monoclinic Cu2LaS2Te2Y (Pc); HSE06 hybrid DFT; cell volume per atom: 22.7 Å³ per atom
monoclinic PtGaS (platinum gallium sulfide) (P21), (100) surface, 11.0 Å slab; OFR2; electron affinity: 4.91 eV